Simulation summary

When Y2PdZn3Al4 (space group P-4m2) is calculated with r2SCAN, the Bader partial charge averaged over Y sites is 1.65 e, the Bader partial charge averaged over Pd sites is -2.08 e, the Bader partial charge averaged over Zn sites is -1.67 e and the Bader partial charge averaged over Al sites is 0.95 e.

We ran r2SCAN on La2CuGe3 (space group P-6m2) and found that its Bader partial charge averaged over La sites is 1.51 e, its Bader partial charge averaged over Cu sites is -0.48 e and its Bader partial charge averaged over Ge sites is -0.85 e.

When K6Hg2O (space group Fm-3m) is calculated with r2SCAN, the Bader partial charge averaged over K sites is 0.65 e, the Bader partial charge averaged over Hg sites is -1.11 e and the Bader partial charge averaged over O sites is -1.51 e.

When Y3Zr7Ir4 (space group C2/m) is calculated with r2SCAN, the Bader partial charge averaged over Y sites is 1.57 e, the Bader partial charge averaged over Zr sites is 0.96 e and the Bader partial charge averaged over Ir sites is -2.87 e.

We ran r2SCAN+rVV10 on C10H8O8Zn (space group C2/c) and found that its Bader partial charge averaged over Zn sites is 1.39 e, its Bader partial charge averaged over H sites is 0.39 e, its Bader partial charge averaged over C sites is 0.53 e and its Bader partial charge averaged over O sites is -1.23 e.

We ran r2SCAN+U on K3PuF6 (space group P2_1/c) and found that its Bader partial charge averaged over K sites is 0.90 e, its Bader partial charge averaged over Pu sites is 2.27 e and its Bader partial charge averaged over F sites is -0.83 e.

We ran r2SCAN on TbCuAs2 (space group P4/nmm) and found that its Bader partial charge averaged over Tb sites is 1.65 e, its Bader partial charge averaged over Cu sites is 0.11 e and its Bader partial charge averaged over As sites is -0.88 e.

When Ca3Mg2Ni7 (space group R-3m) is calculated with r2SCAN, the Bader partial charge averaged over Ca sites is 1.27 e, the Bader partial charge averaged over Mg sites is 1.45 e and the Bader partial charge averaged over Ni sites is -0.96 e.